According to GAM, SrAl2O4 in P2_1 has a ΔHf of -2.58 eV atom⁻¹. In experiments on it, the formation enthalpy is -2340.5 kJ/mol (298 K).

At the MACE-MPA-0 (machine-learned potential) level, RbBa2AgBr6 in R3 shows a ΔHf of -1.85 eV atom⁻¹.

At the r2SCAN level, Co3Al2Ge2 in Immm shows a ΔHf of -0.25 eV atom⁻¹.

At the r2SCAN level, GaAl7N4As4 in R3m shows a ΔHf of -0.60 eV atom⁻¹.

At the SevenNet-l3i5 (machine-learned potential) level, Ca4Ta2O9 in P6_3/m shows a ΔHf of -3.05 eV atom⁻¹.

According to RPA@r2SCAN, InBNAs in Amm2 has a ΔHf of -0.11 eV atom⁻¹.

According to r2SCAN, Mn2Ru4Al3In3 in I4/mmm has a ΔHf of -0.26 eV atom⁻¹.

At the MACE-MPA-0 (machine-learned potential) level, Cs2CaCd2Te4 in C2/m shows a ΔHf of -1.01 eV atom⁻¹.

According to r2SCAN, WCu4 in R-3m has a ΔHf of 0.23 eV atom⁻¹.

According to r2SCAN+rVV10, WZrSiGe in Pmm2 (remark: doubtful: it includes the strain energy of another functional's geometry) has a ΔHf of -0.14 eV atom⁻¹.

According to HSE06, Ti3CuAl2 in P3m1 (remark: doubtful: it includes the strain energy of another functional's geometry) has a ΔHf of -0.01 eV atom⁻¹.

According to MACE-MPA-0 (machine-learned potential), BaAsO3 in R3m has a ΔHf of -1.95 eV atom⁻¹.

At the MACE-MPA-0 (machine-learned potential) level, Rh4As4SO3 in Cm shows a ΔHf of -0.63 eV atom⁻¹.

According to r2SCAN, ZnSnTe2 in R-3m has a ΔHf of -0.23 eV atom⁻¹.

According to RPA@r2SCAN, WVSi2 in P4mm has a ΔHf of -0.27 eV atom⁻¹.

According to TPSS, HgBe4Se2Te3 in R3m (remark: doubtful: it includes the strain energy of another functional's geometry) has a ΔHf of -0.36 eV atom⁻¹.

According to r2SCAN, MgAuIn in F-43m has a ΔHf of -0.47 eV atom⁻¹.

According to LDA, Pb2SnI6 in C2/m has a ΔHf of -1.04 eV atom⁻¹.

According to r2SCAN, Pd5Zn in Cmmm has a ΔHf of -0.25 eV atom⁻¹.

At the HSE06 level, SrAu4ZnIn in I-4m2 shows a ΔHf of -0.45 eV atom⁻¹.

At the HSE06 level, BeZnTeSe in Cc shows a ΔHf of -0.70 eV atom⁻¹.

At the r2SCAN level, MgAgZn in P-6m2 shows a ΔHf of -0.12 eV atom⁻¹.

According to MACE-MPA-0 (machine-learned potential), BaCaCu4Si4 in Cmmm has a ΔHf of -0.31 eV atom⁻¹.

At the r2SCAN level, Ca2CrO4 in I4/mmm shows a ΔHf of -2.83 eV atom⁻¹.